When aqueous H2SO5 oxidation of SiF3-CH2SiH3 at its Si-C bond (cluster model of SiC or SiCO) (multi-step oxidation pathway, 3 extra explicit waters, 1 mol L⁻¹ pre-associated etchant) is calculated with r²SCAN-D4/SMD//B3LYP-D4 (remark: this method missed its lab check), the Gibbs free energy of the reactant complex relative to the separated reactants at 25 °C is 25.2 kJ/mol, the ΔG_IM relative to the sum of the isolated reactants (adduct intermediate, T = 25 °C) is 58.7 kJ/mol, the free energy of the second transition state with respect to the isolated reactants, C–O bond making, Si–C bond breaking, O–O bond breaking and H transfer, 25 °C is 86.3 kJ/mol and the free energy of the product complex with respect to the isolated reactants at 25 °C is -277.8 kJ/mol.

When the aqueous oxidation of the Si-H bond of SiH(CH3)2-H (a cluster model of hydrogen-rich SiC or SiCO) by H2O2 (concerted oxidation with 3 additional explicit waters, etchant concentration 1 mol L⁻¹) is calculated with PBE0-D3(BJ)/SMD//B3LYP-D4 (remark: this method missed its lab check), the Gibbs free energy of the reactant complex relative to the separated reactants at 25 °C is 26.6 kJ/mol, the transition-state free energy relative to infinitely separated reactants at 25 °C (Si–O and H–O bonds form as Si–H and O–O bonds break) is 139.7 kJ/mol and the free energy of the product complex with respect to the isolated reactants at 25 °C is -410.8 kJ/mol.

We ran r²SCAN-D4/SMD//B3LYP-D4 on aqueous In-N scission with H3PO4 as the etching species (In(OH)2(H2O)-NH2 cluster for InN) (3 additional explicit water molecules, 1 M etchant, pathway in which the metal first binds the incoming group) (remark: this method missed its lab check; includes the metal's uptake of water; the metal may hold too few waters) and found that its Gibbs free energy of the reactant complex relative to the separated reactants at 25 °C is -71.8 kJ/mol, its Gibbs free energy of the first intermediate (bond intact, new non-water ligand on the metal) relative to the separated reactants at 25 °C is -85.5 kJ/mol, its Gibbs free energy of TS2 (In–O bond formation) relative to the separated reactants at 25 °C is -60.8 kJ/mol, its ΔG(separated reactants → Int2) at 25 °C, with the bond still intact and a new ligand other than water on the metal is -77.3 kJ/mol and its G(TS3, In-N breaking) − ΣG(isolated reactants) at 25 °C is -30.1 kJ/mol.

We ran ωB97M-V/C-PCM//B3LYP-D4 on the aqueous cleavage of the B-O bond of B(OH)2-OPO(OH)2 (a cluster model of borophosphosilicate glass) by H3PO4 (associative attack at 1 molar etchant, with 3 more water molecules included explicitly) (remark: this method missed its lab check) and found that its Gibbs free energy of the reactant complex relative to the separated reactants at 25 °C is 6.5 kJ/mol, its Gibbs energy change at 25 °C on going from the separated reactants to transition state 1 (B-O formation accompanied by 2 H transfers) is 11.1 kJ/mol, its ΔG(INT1, adduct) at 25 °C relative to separated reactants is -14.3 kJ/mol, its ΔG of TS2 vs. separated reactants (H transfer, 25 °C) is -7.6 kJ/mol, its Gibbs energy ΔG of the 2nd intermediate (addition complex) relative to the infinitely separated reactants at 25 °C is -16.1 kJ/mol and its ΔG‡ for B-O cleavage with H transfer via TS3 measured from the separated reactants at 25 °C is 11.2 kJ/mol.

We ran ωB97M-V/C-PCM//B3LYP-D4 on the aqueous cleavage of the Sn-O bond of Sn(OH)3-OZn(OH)(H2O)2 (a cluster model of an oxide of In, Ga, Zn or Sn, such as IGZO or ITO) by HF with H3O⁺ (3 additional explicit water molecules, 1 M preassociated etchant, incoming ligand binds to the metal first) (remark: this method missed its lab check; includes the metal's uptake of water; the metal may hold too few waters; forms with a further bridge, which can be much lower, were left out) and found that its Gibbs free energy of the reactant complex relative to the separated reactants at 25 °C is -182.3 kJ/mol, its ΔG‡(TS1) vs. separated reactants (Sn–F formation, 25 °C) is -155.4 kJ/mol and its ΔG(separated reactants → Int2) at 25 °C, with the bond still intact and a new ligand other than water on the metal is -180.6 kJ/mol.

We ran PBE0-D3(BJ)/SMD//B3LYP-D4 on the aqueous oxidation of the Si-Si bond of SiH(SiH3)2-SiH3 (a silicon cluster model) by H2O2 with H3O⁺ (3 extra waters included explicitly, relative to the preassociated etchant at 1 M, single-step oxidation path) (remark: this method missed its lab check) and found that its Gibbs free energy of the reactant complex relative to the separated reactants at 25 °C is 24.3 kJ/mol and its free-energy barrier relative to infinitely separated reactants, 2 Si-O bonds form, Si-Si breaks, O-O breaks, 3 H transfers, 25 °C is 127.1 kJ/mol.

When the F⁻/NH4⁺-driven aqueous cleavage of the Si-N bond in the SiO_xN_y model cluster Si(OSiH3)(NH2)2-NHSiH3 (with 3 extra water molecules treated explicitly, 1 mol L⁻¹ preassembled etchant, via an associative pathway) is calculated with ωB97M-V/SMD//B3LYP-D4 (remark: this method missed its lab check), the Gibbs free energy of the reactant complex relative to the separated reactants at 25 °C is 20.9 kJ/mol, the ΔG‡(TS1) vs. separated reactants (Si–F formation, 25 °C) is 45.5 kJ/mol, the ΔG(INT1, adduct) at 25 °C relative to separated reactants is 26.0 kJ/mol, the ΔG of TS2 vs. separated reactants (H transfer, 25 °C) is 45.1 kJ/mol, the Gibbs energy ΔG of the 2nd intermediate (addition complex) relative to the infinitely separated reactants at 25 °C is 20.7 kJ/mol and the G(TS3, Si-N breaking) − ΣG(isolated reactants) at 25 °C is 28.6 kJ/mol.

We ran PBE0-D3(BJ)/SMD//B3LYP-D4 on aqueous-phase Ge–F scission of Ge(OH)3-F by the HF2⁻ ion (associative attack at 1 molar etchant, with 3 more water molecules included explicitly) (remark: this method missed its lab check) and found that its Gibbs free energy of the reactant complex relative to the separated reactants at 25 °C is 1.9 kJ/mol, its Gibbs free energy difference ΔG at 25 °C of transition state 1 (Ge-F formation accompanied by H transfer) with respect to the sum of the isolated reactants is 18.0 kJ/mol, its ΔG_IM relative to the sum of the isolated reactants (adduct intermediate, T = 25 °C) is -10.0 kJ/mol, its ΔG(TS2, Ge–F cleavage + H transfer) vs. separated reactants at 25 °C is 14.1 kJ/mol and its free energy of the product complex with respect to the isolated reactants at 25 °C is -10.3 kJ/mol.

When the aqueous reaction in which the ClO⁻ anion oxidizes the silicon–germanium bond of the SiGe model cluster SiH(GeH3)2-GeH3 (microsolvated by 3 additional H2O, c(etchant) = 1 mol/L, oxidation in multiple steps) is calculated with LC-ωPBE-D3(BJ)/SMD//B3LYP-D4 (remark: this method missed its lab check), the Gibbs free energy of the reactant complex relative to the separated reactants at 25 °C is 28.7 kJ/mol, the ΔG‡(TS1) vs. separated reactants (Si–O formation, 25 °C) is 56.3 kJ/mol, the ΔG_IM relative to the sum of the isolated reactants (adduct intermediate, T = 25 °C) is 57.9 kJ/mol, the ΔG(TS2) relative to separated reactants at 25 °C, Ge–O forms, Si–Ge breaks and O–Cl breaks is 90.6 kJ/mol and the free energy of the product complex with respect to the isolated reactants at 25 °C is -359.8 kJ/mol.

We ran PBE0-D3(BJ)/SMD//B3LYP-D4 on the aqueous cleavage of the Si-Ge bond of Si(OH)-Ge at a corner of a ten-atom cage cut from silicon and capped with H, as on a (111) face, with Si elsewhere (a cluster model of SiGe) by water (pure water, 3 explicit water molecules added, direct reaction, no adduct formed) (remark: this method missed its lab check) and found that its Gibbs free energy of the reactant complex relative to the separated reactants at 25 °C is 7.7 kJ/mol, its G_rel of the intermediate after bond scission and attachment of a new group to the center (25 °C, reference: separated reactants) is 73.7 kJ/mol, its ΔG of TS2 vs. separated reactants (H transfer, 25 °C) is 77.0 kJ/mol and its free energy of the product complex with respect to the isolated reactants at 25 °C is -24.8 kJ/mol.

When the wet-etch step in which aqueous NH2O⁻ breaks the Si-H bond of the silicon model cluster Si(SiH3)(OH)2-H (associative attack at 1 molar etchant, with 3 more water molecules included explicitly) is calculated with DLPNO-CCSD(T)/CBS//B3LYP-D4 plus ωB97M-V/SMD solvation (remark: this method missed its lab check), the Gibbs free energy of the reactant complex relative to the separated reactants at 25 °C is -27.7 kJ/mol, the Gibbs free energy difference ΔG at 25 °C of transition state 1 (Si-O formation accompanied by H transfer) with respect to the sum of the isolated reactants is 11.4 kJ/mol, the ΔG(INT1, adduct) at 25 °C relative to separated reactants is -11.4 kJ/mol, the Gibbs free energy change ΔG on going from the separated reactants to the second TS (Si–H scission) at 25 °C is 48.7 kJ/mol, the relative free energy of the bond-cleaved second intermediate bearing a new group on its center (25 °C, sum of isolated reactants set to zero) is 13.4 kJ/mol and the ΔG(TS3, H transfer) vs. separated reactants at 25 °C is 19.7 kJ/mol.

We ran ωB97M-V/C-PCM//B3LYP-D4 on the aqueous cleavage of the Ge-Si bond of Ge(OH)3-SiH3 (a cluster model of SiGe) by HF2⁻ with NH4⁺ (3 further explicit waters, etchant at 1 mol/L, its parts already together, associative path) (remark: this method missed its lab check) and found that its Gibbs free energy of the reactant complex relative to the separated reactants at 25 °C is 7.2 kJ/mol, its ΔG‡(TS1) vs. separated reactants (Ge–F formation, 25 °C) is 34.9 kJ/mol, its ΔG_IM relative to the sum of the isolated reactants (adduct intermediate, T = 25 °C) is 24.7 kJ/mol, its ΔG(separated reactants → TS2) for Ge–Si bond cleavage with 2 transfers of H at 25 °C is 166.7 kJ/mol and its free energy of the product complex with respect to the isolated reactants at 25 °C is 1.4 kJ/mol.

We ran PBE0-D3(BJ)/SMD//B3LYP-D4 on the acid hydrolysis reaction of SiF3-OZr(OH)3 with H3O⁺ (aqueous Si–O cleavage, Zr silicate cluster model) (associative attack at 1 molar etchant, with 3 more water molecules included explicitly) (remark: this method missed its lab check; includes the metal's uptake of water; the metal may hold too few waters; forms with a further bridge, which can be much lower, were left out) and found that its Gibbs free energy of the reactant complex relative to the separated reactants at 25 °C is -38.6 kJ/mol, its Gibbs free energy difference ΔG at 25 °C of transition state 1 (Si-O formation accompanied by H transfer) with respect to the sum of the isolated reactants is 2.4 kJ/mol, its ΔG(INT1, adduct) at 25 °C relative to separated reactants is -26.1 kJ/mol, its ΔG of TS2 vs. separated reactants (H transfer, 25 °C) is 18.5 kJ/mol, its Gibbs energy ΔG of the 2nd intermediate (addition complex) relative to the infinitely separated reactants at 25 °C is -10.5 kJ/mol and its G(TS3, Si-O breaking) − ΣG(isolated reactants) at 25 °C is 9.6 kJ/mol.

We ran ωB97M-V/SMD//B3LYP-D4 on the aqueous oxidation of the Ge-Ge bond of Ge(OGeH3)3-GeH3 (a cluster model of germanium under its native oxide) by HO2⁻ (microsolvated by 3 additional H2O, c(etchant) = 1 mol/L, oxidation in multiple steps) (remark: this method missed its lab check) and found that its Gibbs free energy of the reactant complex relative to the separated reactants at 25 °C is 14.7 kJ/mol, its ΔG‡(TS1) vs. separated reactants (Ge–O formation, 25 °C) is 23.0 kJ/mol, its ΔG_IM relative to the sum of the isolated reactants (adduct intermediate, T = 25 °C) is 5.9 kJ/mol and its free energy of the product complex with respect to the isolated reactants at 25 °C is -358.5 kJ/mol.

We ran DLPNO-CCSD(T)/CBS//B3LYP-D4 plus ωB97M-V/SMD solvation on the aqueous cleavage of the Si-O bond of Si(OH)3-OH by F⁻ (4 further explicit waters, etchant at 1 mol/L, associative path) (remark: this method missed its lab check) and found that its Gibbs free energy of the reactant complex relative to the separated reactants at 25 °C is 8.8 kJ/mol, its ΔG‡(TS1) vs. separated reactants (Si–F formation, 25 °C) is 35.6 kJ/mol, its ΔG_IM relative to the sum of the isolated reactants (adduct intermediate, T = 25 °C) is 23.1 kJ/mol, its ΔG(TS2, Si–O cleavage + H transfer) vs. separated reactants at 25 °C is 74.4 kJ/mol and its free energy of the product complex with respect to the isolated reactants at 25 °C is 22.8 kJ/mol.

We ran ωB97M-V/SMD//B3LYP-D4 on aqueous Al-N scission with F⁻ as the etching species (AlCl2(H2O)-NHAl(OH)2(H2O) cluster for AlN) (3 additional explicit water molecules, 1 M etchant, pathway in which the metal first binds the incoming group) (remark: this method missed its lab check; includes the metal's uptake of water; the metal may hold too few waters; forms with a further bridge, which can be much lower, were left out) and found that its Gibbs free energy of the reactant complex relative to the separated reactants at 25 °C is -23.1 kJ/mol, its Gibbs energy change at 25 °C on going from the separated reactants to transition state 1 (Al-F formation accompanied by 2 H transfers) is 14.3 kJ/mol, its free energy at 25 °C of the intermediate with the bond unbroken and a new non-aqua ligand on the metal centre, relative to the isolated reactants is -48.9 kJ/mol, its Gibbs free energy change ΔG on going from the separated reactants to the second TS (Al–N scission) at 25 °C is 9.1 kJ/mol and its free energy of the product complex with respect to the isolated reactants at 25 °C is -72.4 kJ/mol.

When NH3-promoted aqueous Ge-Ge hydrolysis in germanium modeled as the GeH(GeH3)2-GeH3 cluster (reactants plus 3 explicit H2O, etchant conc. 1 M, direct non-adduct route) is calculated with ωB97M-V/SMD//B3LYP-D4 (remark: this method missed its lab check), the Gibbs free energy of the reactant complex relative to the separated reactants at 25 °C is 25.9 kJ/mol, the G_rel of the intermediate after bond scission and attachment of a new group to the center (25 °C, reference: separated reactants) is 123.1 kJ/mol, the ΔG of TS2 vs. separated reactants (H transfer, 25 °C) is 148.2 kJ/mol and the free energy of the product complex with respect to the isolated reactants at 25 °C is 47.8 kJ/mol.

When the aqueous cleavage of the Si-O bond of Si(OH)3-OSi(OH)3 (a cluster model of SiO2) by HF (3 further explicit waters, etchant at 1 mol/L, associative path) is calculated with ωB97M-V/C-PCM//B3LYP-D4 (remark: this method missed its lab check), the Gibbs free energy of the reactant complex relative to the separated reactants at 25 °C is 9.3 kJ/mol.

We ran PBE0-D3(BJ)/SMD//B3LYP-D4 on the aqueous cleavage of the Al-N bond of AlF2(H2O)-NHAl(OH)2(H2O) (a cluster model of AlN) by HF (3 further explicit waters, etchant at 1 mol/L, a path on which the metal first binds the new group) (remark: this method missed its lab check; includes the metal's uptake of water; the metal may hold too few waters; forms with a further bridge, which can be much lower, were left out) and found that its Gibbs free energy of the reactant complex relative to the separated reactants at 25 °C is -14.7 kJ/mol, its ΔG‡(TS1) vs. separated reactants (Al–F formation, 25 °C) is 12.9 kJ/mol, its free energy at 25 °C of the intermediate with the bond unbroken and a new non-aqua ligand on the metal centre, relative to the isolated reactants is -28.4 kJ/mol, its ΔG(TS2, Al–N cleavage + H transfer) vs. separated reactants at 25 °C is 10.7 kJ/mol and its free energy of the product complex with respect to the isolated reactants at 25 °C is -85.6 kJ/mol.

We ran PBE0-D3(BJ)/SMD//B3LYP-D4 on aqueous Ti-O scission with HF as the etching species (Ti(OH)3-OTi(OH)3 cluster for TiO2) (no further explicit waters, etchant at 1 mol/L, a path on which the metal first binds the new group) (remark: this method missed its lab check; includes the metal's uptake of water; the metal may hold too few waters; forms with a further bridge, which can be much lower, were left out) and found that its Gibbs free energy of the reactant complex relative to the separated reactants at 25 °C is -12.7 kJ/mol, its Gibbs free energy difference ΔG at 25 °C of transition state 1 (Ti-F formation accompanied by H transfer) with respect to the sum of the isolated reactants is -1.1 kJ/mol, its Gibbs free energy of the first intermediate (bond intact, new non-water ligand on the metal) relative to the separated reactants at 25 °C is -42.2 kJ/mol, its relative Gibbs energy of TS2 (2 H transfers, 25 °C, separated reactants = 0) is 18.6 kJ/mol, its ΔG(separated reactants → Int2) at 25 °C, with the bond still intact and a new ligand other than water on the metal is -7.4 kJ/mol and its G(TS3, Ti-O breaking) − ΣG(isolated reactants) at 25 °C is -1.3 kJ/mol.

When the aqueous cleavage of the Si-Si bond of SiH-Si at a corner of a ten-atom silicon cage capped with H, as on a (111) face (a cluster model of silicon), by HF2⁻ with NH4⁺ (with 3 extra water molecules treated explicitly, 1 mol L⁻¹ preassembled etchant, via an associative pathway) is calculated with LC-ωPBE-D3(BJ)/SMD//B3LYP-D4 (remark: this method missed its lab check), the Gibbs free energy of the reactant complex relative to the separated reactants at 25 °C is 24.6 kJ/mol, the Gibbs energy change at 25 °C on going from the separated reactants to transition state 1 (Si-F formation accompanied by 2 H transfers) is 81.1 kJ/mol, the ΔG(INT1, adduct) at 25 °C relative to separated reactants is 77.1 kJ/mol, the relative free energy of the bond-cleaved second intermediate bearing a new group on its center (25 °C, sum of isolated reactants set to zero) is 122.4 kJ/mol, the Gibbs energy ΔG of transition state 3 (involving 2 hydrogen transfers) at 25 °C referenced to the reactants at infinite separation is 127.8 kJ/mol and the free energy of the product complex with respect to the isolated reactants at 25 °C is -21.0 kJ/mol.

We ran LC-ωPBE-D3(BJ)/SMD//B3LYP-D4 on the reaction of aqueous HF2⁻ and NH4⁺ with Si(SiH3)2(OH)-H that breaks its Si-H bond (a cluster representing silicon) (with 3 extra water molecules treated explicitly, 1 mol L⁻¹ preassembled etchant, via an associative pathway) (remark: this method missed its lab check) and found that its Gibbs free energy of the reactant complex relative to the separated reactants at 25 °C is 26.1 kJ/mol, its Gibbs energy change at 25 °C on going from the separated reactants to transition state 1 (Si-F formation accompanied by 2 H transfers) is 60.9 kJ/mol, its ΔG_IM relative to the sum of the isolated reactants (adduct intermediate, T = 25 °C) is 38.0 kJ/mol, its ΔG‡ of TS2 (Si–H scission with H transfer, 25 °C) measured from the separated reactants is 74.7 kJ/mol and its free energy of the product complex with respect to the isolated reactants at 25 °C is -55.5 kJ/mol.

We ran ωB97M-V/SMD//B3LYP-D4 on Ti(OH)3–OTi(OH)3 + H3O⁺(aq) (Ti–O acid hydrolysis, TiO2 cluster model) (etchant at 1 mol/L, no additional explicit waters, hydrolysis path) (remark: this method missed its lab check; includes the metal's uptake of water; the metal may hold too few waters; with so few waters the separated reactants lie too high, so the etchant seems too reactive; forms with a further bridge, which can be much lower, were left out) and found that its Gibbs free energy of the reactant complex relative to the separated reactants at 25 °C is -48.8 kJ/mol, its TS Gibbs energy relative to the separated reactants at 25 °C (Ti-O breaks, H transfers) is 3.5 kJ/mol and its free energy of the product complex with respect to the isolated reactants at 25 °C is -5.1 kJ/mol.

We ran PBE0-D3(BJ)/SMD//B3LYP-D4 on the aqueous cleavage of the Si-C bond of SiF3-CH2NH2 (a cluster model of a low-k film, as made or after a plasma) by F⁻ (3 further explicit waters, etchant at 1 mol/L, associative path) (remark: this method missed its lab check) and found that its Gibbs free energy of the reactant complex relative to the separated reactants at 25 °C is 32.5 kJ/mol, its ΔG(INT1, adduct) at 25 °C relative to separated reactants is -42.0 kJ/mol, its Gibbs free energy of TS2 (Si–F bond formation) relative to the separated reactants at 25 °C is -3.1 kJ/mol, its Gibbs energy ΔG of the 2nd intermediate (addition complex) relative to the infinitely separated reactants at 25 °C is -26.9 kJ/mol, its Gibbs energy of the third transition state relative to the separated reactants (Si-C breaks and 3 H transfers, 25 °C) is 77.9 kJ/mol and its free energy of the product complex with respect to the isolated reactants at 25 °C is -125.0 kJ/mol.

We ran r²SCAN-D4/SMD//B3LYP-D4 on the aqueous cleavage of the In-O bond of In(OH)2(H2O)-OZn(OH)(H2O)2 (a cluster model of an oxide of In, Ga, Zn or Sn, such as IGZO or ITO) by acid hydrolysis with H3O⁺ (hydrolytic pathway, 1 M etchant, 3 added explicit waters) (remark: this method missed its lab check; includes the metal's uptake of water; the metal may hold too few waters; forms with a further bridge, which can be much lower, were left out) and found that its Gibbs free energy of the reactant complex relative to the separated reactants at 25 °C is -60.1 kJ/mol, its TS Gibbs energy relative to the separated reactants at 25 °C (In-O breaks, H transfers) is -29.3 kJ/mol and its free energy of the product complex with respect to the isolated reactants at 25 °C is -49.2 kJ/mol.

We ran r²SCAN-D4/SMD//B3LYP-D4 on the cleavage by aqueous HCl of the Ti–N bond in a Ti(OH)3-NHTi(OH)3 cluster modeling the oxidized surface of titanium nitride (3 additional explicit water molecules, 1 M preassociated etchant, incoming ligand binds to the metal first) (remark: this method missed its lab check; includes the metal's uptake of water; the metal may hold too few waters; forms with a further bridge, which can be much lower, were left out) and found that its Gibbs free energy of the reactant complex relative to the separated reactants at 25 °C is -58.1 kJ/mol and its free energy at 25 °C of the intermediate with the bond unbroken and a new non-aqua ligand on the metal centre, relative to the isolated reactants is -55.7 kJ/mol.

We ran ωB97M-V/C-PCM//B3LYP-D4 on germanium–germanium bond cleavage of Ge(OGeH3)(GeH3)2–GeH3 by HF2⁻ in water, modelling germanium under its native oxide (reactants plus 3 explicit H2O, etchant conc. 1 M, direct non-adduct route) (remark: this method missed its lab check) and found that its Gibbs free energy of the reactant complex relative to the separated reactants at 25 °C is 32.8 kJ/mol, its ΔG(TS1) vs. separated reactants (Ge-F forms, Ge-Ge breaks, 25 °C) is 126.3 kJ/mol, its G_rel of the intermediate after bond scission and attachment of a new group to the center (25 °C, reference: separated reactants) is 113.9 kJ/mol, its ΔG of TS2 vs. separated reactants (H transfer, 25 °C) is 138.3 kJ/mol and its free energy of the product complex with respect to the isolated reactants at 25 °C is 16.0 kJ/mol.